First-principles data

Calculations on intermetallic CrRhIr (space group I4mm, No. 107) with r2SCAN yield a Cr 3d orbital occupancy per atom of 4.9, a DOS-weighted average of E − E_F over occupied Cr 3d states of -2.09 eV, a Rh 4d orbital occupancy per atom of 8.2, a DOS-weighted average of E − E_F over occupied Rh 4d states of -2.93 eV, an Ir 5d orbital occupancy per atom of 7.9 and a DOS-weighted average of E − E_F over occupied Ir 5d states of -3.43 eV.
Calculations on Y2AuGe2 (space group C2/m) with r2SCAN yield a Ge 4p orbital occupancy per atom of 3.1 and a DOS-weighted average of E − E_F over occupied Ge 4p states of -3.12 eV.
With r2SCAN, we obtain for intermetallic Y3RhGa3Sn2 (space group P-62m, No. 189) an Y 4d orbital occupancy per atom of 2.1, a DOS-weighted average of E − E_F over occupied Y 4d states of -2.62 eV, a Rh 4d orbital occupancy per atom of 8.3, a DOS-weighted average of E − E_F over occupied Rh 4d states of -2.96 eV, a Ga 4s orbital occupancy per atom of 1.1 and a DOS-weighted average of E − E_F over occupied Ga 4s states of -6.97 eV.
Calculations on Sr2Co5B4 (strontium cobalt boride) (space group Fmmm, No. 69) with r2SCAN yield a Co 3d orbital occupancy per atom of 7.9, a DOS-weighted average of E − E_F over occupied Co 3d states of -1.80 eV, a B 2p orbital occupancy per atom of 2.7 and a DOS-weighted average of E − E_F over occupied B 2p states of -3.30 eV.
With r2SCAN, we obtain for Ca2Co2Sn2C (calcium cobalt tin carbide) (space group C2/m, No. 12) a C 2p orbital occupancy per atom of 3.4 and a DOS-weighted average of E − E_F over occupied C 2p states of -3.85 eV.
With r2SCAN, we obtain for Ti3NiPd3As4 (space group Pm) a Ti 3d orbital occupancy per atom of 2.9, a DOS-weighted average of E − E_F over occupied Ti 3d states of -2.28 eV, a Ni 3d orbital occupancy per atom of 8.9, a DOS-weighted average of E − E_F over occupied Ni 3d states of -2.15 eV, a Pd 4d orbital occupancy per atom of 9.1 and a DOS-weighted average of E − E_F over occupied Pd 4d states of -3.86 eV.
Calculations on kesterite copper magnesium tin selenide with r2SCAN yield a Cu 3d orbital occupancy per atom of 9.8, a Cu 3d-band center vs. VBM (occupied states) of -1.75 eV, a Sn 5s orbital occupancy per atom of 1.3, a Sn 5s-band center vs. VBM (occupied states) of -8.49 eV, a Sn 5p orbital occupancy per atom of 2.0 and a Se 4p orbital occupancy per atom of 4.9.
With r2SCAN, we obtain for intermetallic Mg4In5Al (space group P4/mmm, No. 123) an In 5s orbital occupancy per atom of 1.4, a DOS-weighted average of E − E_F over occupied In 5s states of -5.35 eV, an In 5p orbital occupancy per atom of 2.6, a DOS-weighted average of E − E_F over occupied In 5p states of -3.19 eV, an Al 3p orbital occupancy per atom of 1.8 and a DOS-weighted average of E − E_F over occupied Al 3p states of -4.29 eV.
With r2SCAN, we obtain for Lu3Au3Sb4 (lutetium gold antimonide) (space group I-43d, No. 220) a Lu 5d orbital occupancy per atom of 2.1, a Lu 5d-band center vs. VBM (occupied states) of -2.95 eV, a Lu 4f orbital occupancy per atom of 14, a Lu 4f-band center vs. VBM (occupied states) of -5.51 eV, an Au 5d orbital occupancy per atom of 9.5 and an Au 5d-band center vs. VBM (occupied states) of -5.41 eV.
With r2SCAN, we obtain for intermetallic La3Au4In7 (space group C2/m, No. 12) an In 5s orbital occupancy per atom of 1.2, a DOS-weighted average of E − E_F over occupied In 5s states of -5.69 eV, an In 5p orbital occupancy per atom of 2.1 and a DOS-weighted average of E − E_F over occupied In 5p states of -2.91 eV.
With r2SCAN, we obtain for intermetallic HfZr2Al (space group P4/mmm, No. 123) a Hf 5d orbital occupancy per atom of 3.0, a DOS-weighted average of E − E_F over occupied Hf 5d states of -1.59 eV, a Zr 4d orbital occupancy per atom of 3.2, a DOS-weighted average of E − E_F over occupied Zr 4d states of -1.59 eV, an Al 3p orbital occupancy per atom of 2.4 and a DOS-weighted average of E − E_F over occupied Al 3p states of -2.38 eV.
Calculations on rhenium(III) iodide (space group P2_1/m, No. 11) with r2SCAN+rVV10 yield a Re 5d orbital occupancy per atom of 5.6, a Re 5d-band center vs. VBM (occupied states) of -3.06 eV, an I 5p orbital occupancy per atom of 5.1 and an I 5p-band center vs. VBM (occupied states) of -2.29 eV.
With r2SCAN, we obtain for CrFe6Al5 (space group Cmmm) a Cr 3d orbital occupancy per atom of 5.1, a DOS-weighted average of E − E_F over occupied Cr 3d states of -2.00 eV, a Fe 3d orbital occupancy per atom of 6.9, a DOS-weighted average of E − E_F over occupied Fe 3d states of -2.46 eV, an Al 3p orbital occupancy per atom of 2.5 and a DOS-weighted average of E − E_F over occupied Al 3p states of -3.93 eV.
Calculations on BiSnSe (bismuth tin selenide) (space group R3m, No. 160) with r2SCAN+rVV10 yield a Sn 5p orbital occupancy per atom of 1.9, a Se 4p orbital occupancy per atom of 4.5 and a DOS-weighted average of E − E_F over occupied Se 4p states of -3.59 eV.
With r2SCAN, we obtain for Bi2TiO5 (bismuth titanium oxide) (space group Cmc2_1, No. 36) an O 2p orbital occupancy per atom of 4.9 and an O 2p-band center vs. VBM (occupied states) of -2.36 eV.
Calculations on Rb2CeNpN4 (rubidium cerium neptunium nitride) (space group P2/m, No. 10) with r2SCAN yield a Np 6d orbital occupancy per atom of 1.9, a Np 6d-band center vs. VBM (occupied states) of -2.70 eV, a Np 5f orbital occupancy per atom of 3.8, a Np 5f-band center vs. VBM (occupied states) of -1.22 eV, a N 2p orbital occupancy per atom of 3.9 and a N 2p-band center vs. VBM (occupied states) of -1.97 eV.
With r2SCAN, we obtain for Cr2RhIr5 (space group Amm2) a Cr 3d orbital occupancy per atom of 5.0, a DOS-weighted average of E − E_F over occupied Cr 3d states of -2.47 eV, a Rh 4d orbital occupancy per atom of 8.2, a DOS-weighted average of E − E_F over occupied Rh 4d states of -3.54 eV, an Ir 5d orbital occupancy per atom of 7.8 and a DOS-weighted average of E − E_F over occupied Ir 5d states of -3.93 eV.
Calculations on Fr2KCuF6 (francium potassium copper fluoride) (space group Fm-3m, No. 225) with r2SCAN yield a K 3p orbital occupancy per atom of 6.0, a K 3p-band center vs. VBM (occupied states) of -10.30 eV, a Cu 3d orbital occupancy per atom of 8.7, a Cu 3d-band center vs. VBM (occupied states) of -2.92 eV, a F 2p orbital occupancy per atom of 5.7 and a F 2p-band center vs. VBM (occupied states) of -1.44 eV.
Calculations on Y5Rh2Te (space group I4/mcm) with r2SCAN yield an Y 4d orbital occupancy per atom of 2.0, a DOS-weighted average of E − E_F over occupied Y 4d states of -1.93 eV, a Rh 4d orbital occupancy per atom of 8.4, a DOS-weighted average of E − E_F over occupied Rh 4d states of -2.51 eV, a Te 5s orbital occupancy per atom of 1.6 and a DOS-weighted average of E − E_F over occupied Te 5s states of -12.57 eV.
Calculations on Ce4GePo3 (space group I4/mmm, No. 139) with r2SCAN+rVV10 yield a Ce 5d orbital occupancy per atom of 2.0, a DOS-weighted average of E − E_F over occupied Ce 5d states of -2.71 eV, a Ce 4f orbital occupancy per atom of 1.2, a DOS-weighted average of E − E_F over occupied Ce 4f states of -0.69 eV, a Ge 4s orbital occupancy per atom of 1.4 and a DOS-weighted average of E − E_F over occupied Ge 4s states of -7.77 eV.
With r2SCAN, we obtain for Ca2Ir3CuGe4 (calcium iridium copper germanide) (space group P-4m2, No. 115) a Ge 4p orbital occupancy per atom of 3.0 and a DOS-weighted average of E − E_F over occupied Ge 4p states of -3.91 eV.
Calculations on Zr2Mn4Al3C3 (space group C2/c) with r2SCAN yield a C 2p orbital occupancy per atom of 3.3 and a DOS-weighted average of E − E_F over occupied C 2p states of -4.28 eV.
With r2SCAN+rVV10, we obtain for CsAuBr2 (space group R-3m) a Cs 5p orbital occupancy per atom of 6.0, a Cs 5p-band center vs. VBM (occupied states) of -7.07 eV, an Au 5d orbital occupancy per atom of 9.7, an Au 5d-band center vs. VBM (occupied states) of -1.63 eV, a Br 4p orbital occupancy per atom of 5.6 and a Br 4p-band center vs. VBM (occupied states) of -1.74 eV.
With r2SCAN+rVV10, we obtain for Ag2NpI8 (silver neptunium iodide) (space group C2/m, No. 12) an Ag 4d orbital occupancy per atom of 9.9, an Ag 4d-band center vs. VBM (occupied states) of -3.27 eV, a Np 6d orbital occupancy per atom of 2.4, a Np 5f orbital occupancy per atom of 4.0, a Np 5f-band center vs. VBM (occupied states) of -0.97 eV and an I 5p orbital occupancy per atom of 5.2.